At the r2SCAN meta-GGA level, an In atom (bonded to 6 O at 2.08 to 2.54 Å) in reduced-density amorphous InGaZnO4 (ρ = 4.75 g cm⁻³) (no defects, quench #4) (remark: such values missed their lab check, which had only other elements; a learned potential made the glass) shows a quadrupole coupling C_Q of ¹¹⁵In of -156 MHz and a field-gradient asymmetry η of 0.60.